Computed values

When Au₇P₁₀I in P-31m is calculated with r2SCAN meta-GGA, the max. polar LO freq. is 502 cm-1. We ran HSE06+SOC on As₂Se₂S in C2/m and found that its conductivity-to-relaxation-time ratio (undoped, most conductive direction, 600 K) is 0.00012 ×10¹⁸ per Ω m s, its conductivity-to-relaxation-time ratio (undoped, most conductive direction, 900 K) is 0.011 ×10¹⁸ per Ω m s, its second-largest principal value of intrinsic σ/τ at 600 K is 6.1e-05 ×10¹⁸ per Ω m s, its second-largest principal value of intrinsic σ/τ at 900 K is 0.0050 ×10¹⁸ per Ω m s, its lowest principal conductivity over scattering time at 600 K without doping is 1.4e-05 ×10¹⁸ per Ω m s and its lowest principal conductivity over scattering time at 900 K without doping is 0.0012 ×10¹⁸ per Ω m s. When holes in Na₂SnO₆H₆ in R-3 is calculated with r2SCAN+SOC (remark: The holes are so heavy that they may hop rather than move in bands, which the calculation assumes), the Seebeck coefficient (1e+18 cm⁻³ doping, 300 K) is 804 μV/K, the Seebeck coefficient (1e+19 cm⁻³ doping, 300 K) is 606 μV/K, the Seebeck coefficient (1e+20 cm⁻³ doping, 300 K) is 407 μV/K and the Seebeck coefficient (1e+21 cm⁻³ doping, 300 K) is 205 μV/K. We ran r2SCAN+SOC on holes in In₂Te₂Se in I4₁md and found that its maximum PF/τ at 300 K with a Seebeck coefficient of at least 100 μV/K in magnitude is 8.2 ×10¹⁰ W/(m K² s).